DFT results

Crystal & Space group & Theory & Result \\
\hline
K$_{2}$LiIrF$_{6}$ & No. 225 & DFT (r2SCAN) & magnetic moment per atom 0.00 μB/atom \\
Ti$_{5}$B$_{4}$S$_{3}$ & No. 187 & DFT (PBE) & bulk modulus B 188 GPa \\
NaMn$_{2}$O$_{4}$ & No. 51 & r²SCAN+U & formation enthalpy -1.97 eV atom⁻¹ \\
PbCu$_{6}$O$_{8}$ & No. 225 & hybrid DFT (HSE06) & theoretical E$_{gap}$ 1.87 eV \\